Calculations on B incorporated on the Zn sublattice in ZnTe (q = +1) with PBEsol yield a diagonal element of the isotropic on-site force-constant matrix of B of 8.1 eV/Å².